First-principles data

Calculations on VAu$_4$(110) surface in I4/m (13.8 Å film) with rSCAN yield a work function of 4.94 eV.

With PBE+D3(BJ), we obtain for ordered NbW$_{0.5}$Mo$_{0.5}$S$_4$ in Cm a lattice constant a of 11.86 Å, a lattice constant b of 3.231 Å, a lattice constant c of 11.22 Å, a density of 5.649 g/cm³, a mean distance to the nearest neighbour of 2.416 Å and a β of the conventional cell of 99.07 °.

With DFT (r2SCAN), we obtain for ordered Mg$_{0.2}$Zn$_{0.8}$S$_{0.8}$Se$_{0.2}$(11$\bar{2}$0) surface in R3m (7.7 Å film) an electron affinity of 3.25 eV.

With DFT (LDA), we obtain for V$_{As}^{0}$ in KFe$_2$As$_2$ in I4/mmm (25-atom cell) a density of states within about 0.4 eV of the Fermi level of 0.839 states/eV per atom, a spin polarisation near the Fermi level of -29.69 % and a largest spin moment on one atom of 1.660 μB.